RPBE//rev-vdW-DF2 gives surface decomposition of AlHF* to AlH* + F* on the Al termination of Al$_3$Ta(110) an activation barrier from the adsorbed reactant of 0.59 eV.
ωB97X-D3(BJ) predicts that gaseous Rh(N2)⁻ (singlet, anion of: (dinitrogen)rhodium) has a Hirshfeld charge on the Rh atom of -0.65 e and a Hirshfeld charge on the dinitrogen ligand of -0.35 e.
ωB97M-V/C-PCM//B3LYP-D4 predicts that the aqueous cleavage of the Si-O bond of Si(OH)2-O in the ring Si(OH)2O(Si(OH)2O)3 (a cluster model of SiO2) by acid hydrolysis with H3O⁺ (3 further explicit waters, etchant at 1 mol/L, associative path) (remark: this method missed its lab check; the change with temperature is unreliable; probably too high, as the hydronium must stay beside the bond) has a log10 of the Eyring rate per bond in s⁻¹ (80 °C, 1 mol/L of etchant) of -1.1 and a log10 of the Eyring rate per bond in s⁻¹ (160 °C, 1 mol/L of etchant) of -0.6.
transition-state theory on optB88-vdW//r2SCAN+rVV10 predicts that the reaction O-[C3H9Si]* + MoCl5 → O-MoCl4* + [C3H9Si]Cl at a full inhibitor layer of (dimethylamino)trimethylsilane (bound by SiMe3(NMe2) + H* → SiC3H9* + C2H7N; 2.0 per nm²) on OH- and NH-terminated β-Si$_3$N$_4$(0001) (6.0 OH/nm², 6.0 NH/nm²) (1.50 nm² slab cell, gas phase at 10 Pa) (remark: not checked against measurements; from a constrained structure, not a true saddle; the separated products may be too high; the slab has a lower form; with estimated vibrations) has a log10 of the net rate per site in s⁻¹, ignoring competing reactions (250 °C) of -15.4, a log10 of the net rate per site in s⁻¹, ignoring competing reactions (400 °C) of -12.1 and a log10 of the net rate per site in s⁻¹, ignoring competing reactions (550 °C) of -10.0.
harmonic transition-state theory on r2SCAN+rVV10//rev-vdW-DF2 gives Ta(NH)F$_4$* decomposition to TaF$_4$* and NH* over the N-terminated (10-11) facet of epsilon-TaN (remark: the same calculation in rev-vdW-DF2 missed its lab check on barriers) a log10 of the forward rate constant in s⁻¹ (200 °C) of 7.6, a log10 of the forward rate constant in s⁻¹ (300 °C) of 8.6, a log10 of the forward rate constant in s⁻¹ (400 °C) of 9.3 and a log10 of the backward rate constant in s⁻¹ (300 °C, per site at unit coverages) of 4.3.
transition-state theory on r2SCAN+rVV10 gives the etch step (*Ge)(*Si)(*SiCl)GeCl + HCl(g) → (*Ge)(*Si)GeCl2 + *SiHCl (HCl breaking the Ge-Si dimer bond) on Si$_{0.5}$Ge$_{0.5}$(100)-(2×1):Cl (one Cl per dimer atom) (at the Ge that starts bonded to Cl at 2.16, Si at 2.41, Si at 2.47 and Ge at 2.44 Å, whose 2.47 Å bond breaks, 1.22 nm² cell) (remark: this method missed its lab check on barriers; a lower path may exist; one random arrangement of the alloy) a log10 of the rate of crossing the barrier in s⁻¹ (from the gas at 1 Torr, per free site, 25 °C) of -24.0, a log10 of the rate of crossing the barrier in s⁻¹ (from the gas at 1 Torr, per free site, 250 °C) of -12.4, a log10 of the rate of crossing the barrier in s⁻¹ (from the gas at 1 Torr, per free site, 600 °C) of -6.1, a log10 of the rate constant of crossing the barrier in s⁻¹ (from the adsorbed state, 25 °C) of -17.4 and a log10 of the rate constant of crossing the barrier in s⁻¹ (from the adsorbed state, 250 °C) of -4.9.
r2SCAN+rVV10 predicts that the reaction Mo(CO)6 → Mo(CO)5* + CO* at a full inhibitor layer of hexafluoroacetylacetone (enol) (bound by Hhfac → C5HO2F6* + ½ H2; 2.0 per nm²) on clean (110) facet of W (A = 1.48 nm² per cell) (remark: not checked against measurements; the inhibitors move aside, over an unknown barrier; the top may be a constrained point on the way into the layer) has a transition-state energy (relative to the separated reactants) of -0.29 eV and a shift of the transition-state energy by the inhibitor (inhibited less uninhibited surface, each at its best site) of 5.31 eV.
ωB97X-D3(BJ) predicts that gaseous BH3(PMe3) (name: trihydrido(trimethylphosphine)boron) has a Hirshfeld charge on the B atom of -0.18 e, a Hirshfeld charge on each lone H on the central B of -0.09 e and a Hirshfeld charge on the trimethylphosphine ligand of 0.44 e.
r2SCAN+rVV10 gives a shorted LaNiO$_3$(001)/KNbO$_3$(001)/LaNiO$_3$(001) MFM stack (tetragonal P4mm ferroelectric, LaO electrode termination) (17 cation planes thick, ending in NbO2, cubic perovskite LaNiO3 strained to fit the film, abrupt single-domain model, planes counted from the interface that the polarization points away from) (remark: not checked against measurements) a mean cation Bader charge in cation plane 7 of 2.84 e, a mean cation Bader charge in cation plane 8 of 0.83 e, a mean cation Bader charge in cation plane 9 of 2.83 e, a mean cation Bader charge in cation plane 10 of 0.83 e, a mean cation Bader charge in cation plane 11 of 2.82 e and a mean cation Bader charge in cation plane 12 of 0.83 e.
r2SCAN-D4/SMD//B3LYP-D4 predicts that the oxidation of the Si–H bond in Si(OH)F$_2$-H by peracetic acid in aqueous solution (with 3 extra water molecules treated explicitly, 1 mol L⁻¹ etchant, oxidation via a multistep mechanism) (remark: this method missed its lab check) has a Gibbs energy of the fourth transition state relative to the separated reactants (H-O forms, Si-H breaks and O-O breaks, 25 °C) of 37.1 kJ/mol and a Gibbs energy of the product complex relative to the separated reactants (25 °C) of -438.1 kJ/mol.
r2SCAN+rVV10 predicts that a single Cu adatom on a pseudomorphic Pd monolayer on Cu(111) (remark: this method missed its lab check on metal adatoms; the adatom is metastable, as it's lower once it enters or rearranges the surface; the adatom is partly embedded, or the surface buckles under it; the added element's arrangement is assumed) has an adsorption energy from the free atom (negative if bound) of -3.236 eV.
r2SCAN+rVV10//rev-vdW-DF2 predicts that the bond-breaking step that turns adsorbed SiH$_2$CH$_3$ into adsorbed SiHCH$_3$ plus hydrogen adatom on Ni/Si-terminated NiSi(111) (remark: the same calculation in rev-vdW-DF2 missed its lab check) has an activation barrier from the adsorbed reactant of 0.31 eV.